* Rb3NbSeTe3 in R3m, #160, +2.4% (0001) biaxial strain, out-of-plane dimension fixed: HSE06 hybrid DFT calculated minimum direct band gap 1.965 eV
* tungsten molybdenum sulfide W2MoS6 in Cm, #8: HSE06+D3(BJ) calculated minimum direct band gap 2.014 eV
* NaIn2GaI4 in P2/m, -0.75% uniaxial strain along [001]: TPSSh calculated minimum direct band gap 1.951 eV
* cadmium beryllium zinc sulfide CdBeZn2S4 in P3m1, #156, lattice parameters set to MgBeZn2S4 values: LC-ωPBE calculated minimum direct band gap 8.197 eV
* TiSi2C3 in P3m1, #156, at a pressure of 5 GPa: TASK calculated minimum direct band gap 1.597 eV
* In4AlAs4Sb in R3m, #160, shear strain of +2.25% between the [1-100] and [11-20] directions: evGW0@r2SCAN (remark: doubtful: the result may have an error that comes from the set-up or the analysis) calculated minimum direct band gap 0.569 eV
* MgCdSSe in Pmm2, #25, +1.6% (010) biaxial strain, out-of-plane dimension fixed: HSE06 hybrid DFT calculated minimum direct band gap 2.573 eV
* c-Zr3N4 in I-43d, +2% biaxial strain in the (001) plane: HSE06 hybrid DFT calculated minimum direct band gap 1.462 eV, strain energy 10.60 meV per atom, direction-averaged in-plane stress σip (positive for tension) 6.994 GPa [experimental value: unstrained Zr3N4 (cubic (c-Zr3N4), I-43d): band gap 1.6 eV]
* beryllium cadmium sulfide BeCd4S5 in I-4, #82, at a pressure of 1 GPa: HSE06 hybrid DFT calculated minimum direct band gap 2.641 eV
* Ga6AlP3As4 in R3m, #160: HSE06 hybrid DFT calculated minimum direct band gap 1.803 eV
* cesium iridium oxide CsIrO2 in P-3m1, #164: optB86b-vdW calculated minimum direct band gap 1.760 eV
* Ga2Al3P3As2 in R3m, #160, (0001) in-plane biaxial strain of +0.5%: DFT (PBEsol) calculated minimum direct band gap 1.254 eV
* Ga4P3Sb in R3m, #160: HISS+SOC calculated minimum direct band gap 0.559 eV
* hexagonal La2O3 in P-3m1, #164, shear strain of +5.4% between the [1-100] and [0001] directions: r2SCAN meta-GGA calculated minimum direct band gap 4.335 eV [experimental value: La2O3 (C-form, Ia-3): optical gap 5.6 eV (film, onset of strong absorption, UV absorption edge)]
* BiN2F5 in Immm, +3.6% shear strain between [010] and [100]: evGW0@r2SCAN calculated minimum direct band gap 7.036 eV
* Sc2InYN4 in Cm: DFT (PBEsol) calculated minimum direct band gap 1.386 eV
* Ga3AlSb4 in Amm2, -1.2% uniaxial strain along [001]: DFT (PBEsol) (remark: doubtful: the gap is so narrow that the bands may be crossed or inverted) calculated minimum direct band gap 0.137 eV
* Sr2ScSbO6 in I4/m, #87, (110) in-plane biaxial strain of +1.6%: DD-r2SCANH calculated minimum direct band gap 6.650 eV
* Cu2ZnSiS2Se2 in Fmm2, #42, (001) in-plane biaxial strain of -2%: DFT (PBEsol) calculated minimum direct band gap 0.884 eV
* SnPb2SiO8 in C2/m, #12: r2SCAN meta-GGA calculated minimum direct band gap 0.311 eV
* rubidium lead cadmium telluride Rb2PbCd2Te4 in C2/m, #12, lattice parameters set to Rb2PbCd2Se4 values: HISS calculated minimum direct band gap 1.967 eV
* BiSb3S6 in Cm, #8: HSE06+D3(BJ) calculated minimum direct band gap 1.102 eV
* BaSrCdP2 in Cmc21: PBE0 calculated minimum direct band gap 2.223 eV, G_VRH 28.84 GPa, aggregate Young's modulus Y (VRH) 71.29 GPa, Poisson's ratio from the Hill-averaged bulk and shear moduli 0.236, speed of sound (longitudinal, polycrystalline) 4.239 km/s, polycrystalline shear wave velocity 2.492 km/s
* potassium palladium fluoride K2PdF6 in P-3m1, #164: r2SCAN meta-GGA calculated minimum direct band gap 2.619 eV